Calculated properties

compound; symmetry; method; ΔE_RPA (this structure minus the other) [meV per atom]
C54 titanium disilicide; -; the RPA on two polymorphs (on r2SCAN's orbitals); 6
rock salt hafnium(III) nitride; Fm-3m, no. 225; the RPA on two polymorphs (on r2SCAN's orbitals); 31